DFT results

orthorhombic Sc4BSe3 [Cmmm] by r2SCAN meta-GGA => theoretical density 4.63 g/cc, E_hull (compound itself excluded from the hull) 32 meV/atom, E_coh 5.30 eV per atom, Fermi-level density of states 0.28 per eV per atom
tetragonal ordered InSb0.5As0.5 [I-42d] by r²SCAN+rVV10 => theoretical density 5.66 g/cc, E_hull (compound itself excluded from the hull) 9 meV/atom, E_coh 3.06 eV per atom
rhombohedral AcIrI [R-3m] by rev-vdW-DF2 => theoretical density 8.93 g/cc, E_hull (compound itself excluded from the hull) -26 meV/atom, Fermi-level density of states 0.30 per eV per atom
cubic CsCu3S3 [Pm-3n] by r2SCAN meta-GGA => theoretical density 5.03 g/cc, E_hull (compound itself excluded from the hull) -18 meV/atom, E_coh 3.64 eV per atom, Fermi-level density of states 0.64 per eV per atom
orthorhombic Mn3Pd7 [Cmmm] by r²SCAN+rVV10 => theoretical density 10.33 g/cc, E_hull (compound itself excluded from the hull) 10 meV/atom, E_coh 4.55 eV per atom, Fermi-level density of states 0.59 per eV per atom
tetragonal Ti2Si [I4/mmm] by r2SCAN meta-GGA => theoretical density 4.45 g/cc, E_hull (compound itself excluded from the hull) 352 meV/atom, E_coh 5.04 eV per atom, Fermi-level density of states 0.44 per eV per atom
trigonal SrCa2O3 [P-3m1] by r2SCAN meta-GGA => theoretical density 4.02 g/cc, E_hull (compound itself excluded from the hull) 25 meV/atom, E_coh 5.53 eV per atom
monoclinic Sc5SnTe5 [C2/m] by r²SCAN+rVV10 => theoretical density 5.46 g/cc, E_hull (compound itself excluded from the hull) 19 meV/atom, E_coh 4.67 eV per atom, Fermi-level density of states 0.26 per eV per atom
rhombohedral LaAl3(BO3)4 [R32] by r²SCAN+U => theoretical density 4.06 g/cc, E_hull (compound itself excluded from the hull) -2 meV/atom
orthorhombic BaSi2 by r2SCAN meta-GGA => theoretical density 3.63 g/cc, E_hull (compound itself excluded from the hull) -30 meV/atom, E_coh 4.25 eV per atom [lab value: density = 3.54 g/cm³ (orthorhombic BaSi2 type)]
rhombohedral Bi2SnTe4 [R-3m] by r²SCAN+rVV10 => theoretical density 7.29 g/cc, E_hull (compound itself excluded from the hull) 0 meV/atom, E_coh 2.93 eV per atom [lab value: density = 7.49 g/cm³ (trigonal, calculated from lattice parameters)]
monoclinic Li5Ni5Sn2O12 [C2] by r²SCAN+U => theoretical density 5.63 g/cc, E_hull (compound itself excluded from the hull) 16 meV/atom
tetragonal SrMg4Sn2 [P4_2/mnm] by r²SCAN+rVV10 => theoretical density 3.85 g/cc, E_hull (compound itself excluded from the hull) 17 meV/atom, E_coh 2.70 eV per atom, Fermi-level density of states 0.38 per eV per atom
tetragonal La2GeTe4 [I-42d] by r²SCAN+rVV10 => theoretical density 6.54 g/cc, E_hull (compound itself excluded from the hull) 166 meV/atom, E_coh 4.46 eV per atom
trigonal K2Fe4O7 [P-31m] by r²SCAN+U => theoretical density 4.26 g/cc, E_hull (compound itself excluded from the hull) -5 meV/atom
monoclinic Y5Ru2O12 [C2/m] by r2SCAN meta-GGA => theoretical density 5.60 g/cc, E_hull (compound itself excluded from the hull) -27 meV/atom, E_coh 6.55 eV per atom
tetragonal Hf2Ta2Rh [I4/mmm] by r2SCAN meta-GGA => theoretical density 14.91 g/cc, E_hull (compound itself excluded from the hull) 18 meV/atom, E_coh 7.19 eV per atom, Fermi-level density of states 0.93 per eV per atom
tetragonal Y3Bi2Te [I4/mmm] by r2SCAN meta-GGA => theoretical density 7.29 g/cc, E_hull (compound itself excluded from the hull) 6 meV/atom, E_coh 4.48 eV per atom, Fermi-level density of states 0.30 per eV per atom
Lu3Sb2S [P-3m1] by r2SCAN meta-GGA => theoretical density 8.87 g/cc, E_hull (compound itself excluded from the hull) 45 meV/atom, E_coh 4.96 eV per atom, Fermi-level density of states 0.24 per eV per atom
orthorhombic In5As3Se3 [Pmm2] by r²SCAN+rVV10 => theoretical density 5.39 g/cc, E_hull (compound itself excluded from the hull) 15 meV/atom, E_coh 3.26 eV per atom
Mn4Co5Ga [R-3m] by r2SCAN meta-GGA => theoretical density 8.30 g/cc, E_coh 4.10 eV per atom, Fermi-level density of states 0.70 per eV per atom
orthorhombic Co3Pt5 [Cmmm] by r2SCAN meta-GGA => theoretical density 17.07 g/cc, E_hull (compound itself excluded from the hull) 18 meV/atom, E_coh 5.46 eV per atom, Fermi-level density of states 0.62 per eV per atom
trigonal NdPdBr [P-3m1] by r²SCAN+rVV10 => theoretical density 6.52 g/cc, E_hull (compound itself excluded from the hull) 66 meV/atom
monoclinic Ti4CO5 [C2/m] by DFT (PBEsol) => theoretical density 4.41 g/cc, E_hull (compound itself excluded from the hull) 45 meV/atom, Fermi-level density of states 0.41 per eV per atom